CCSD(T)//ωB97X-D3(BJ) predicts that the F⁻ + CoFCl⁺ ion-pair channel of gas-phase CoF₂Cl under electron impact (remark: not checked against measurements) has a thermodynamic energy threshold E_thr at 0 K of 10.49 eV.
one-shot HSE06 on r²SCAN+rVV10 orbitals and geometries predicts that a freestanding (111)-oriented HfO₂ thin film 5 cation layers thick, cut from the ferroelectric orthorhombic Pca2_1 phase (45 Å² surface cell with 1 × (3 O removed, 2 N substituted in) on each side, polar along [001]) (remark: not checked against measurements; includes the effect of the field from its faces' net charge) has an excess energy normalised to surface area, averaged over both sides, taking the crystal and free NH₃ and H₂O at 0 K as zero of 3.084 J m-2, an energy with respect to the bulk monoclinic (P21/c) phase and isolated NH₃ and H₂O molecules at 0 K of 936.4 meV per cation and an E_sub per 2 N replacing 3 O (bare film reference, NH₃ source, H₂O by-product, negative if favorable) of 4.841 eV.
ωB97M-V//ωB97X-D3(BJ) gives the gas-phase dissociation SnF4(thf)⁺ (in loosely held pieces) → SnF4⁺ + THF (thf: tetrahydrofuran) (remark: not checked against measurements) a ΔE_diss(0 K) of 5.06 eV.
ωB97M-V/SMD//B3LYP-D4 gives the oxidation of the Si–H bond in the SiGeSn cluster model Si(SiH₃)(SnH₃)(OH)–H by H₂O₂ in aqueous solution (+3 explicit H2O, 1 M etchant, 1-step oxidation) (remark: this method missed its lab check) a relative Gibbs energy of the pre-reactive complex (25 °C, separated reactants as zero) of 21.1 kJ mol⁻¹ and a Gibbs free energy of the product complex relative to the separated reactants at 25 °C of -420.9 kJ mol⁻¹.
DFT-HSE06 gives interstitial O near the interfaces of the HfO₂/SiO₂/Si(001) structure (interface 1: SiO₂/top Si(001) face, depth into amorphous SiO₂: 1.1 Å, bonded neighbors: 2 Si (charge 0), 2 Si (charge -2)) (remark: one site in one model; its depth differs with its charge) a net spin moment, q = -1 of 1 Bohr magnetons, a distance from the O atom to its nearest bonded neighbor, Si, in the -1 charge state of 1.616 angstrom, a q_IAO(O), charge state -1 of -0.85 e and a highest Hirshfeld atomic spin density, on O, q = -1 of 0.67 Bohr magnetons.
HSE06 on r²SCAN geometries gives an O atom (bonded to 3 In at 2.07 to 2.26 Å) in amorphous In-Ga-Zn oxide (In:Ga:Zn = 10:1:1) (defect-free, quenched sample 1) (remark: such values missed their lab check; a learned potential made the glass) a nuclear quadrupole coupling constant C_Q of ¹⁷O of 2.46 MHz.
ωB97M-V//ωB97X-D3(BJ) gives electron-impact cracking of SiH₂FI gas to SiH₂F⁺ + I + 2e⁻ (remark: not checked against measurements) a thermodynamic energy threshold E_thr at 0 K of 11.22 eV.
ωB97M-V//ωB97X-D3(BJ) predicts that dissociative electron capture by gaseous CoI(CO)₃ to give Co(CO)₃ + I⁻ (remark: not checked against measurements; a ground state's spin is unsure) has a thermodynamic energy threshold E_thr at 0 K of -0.47 eV.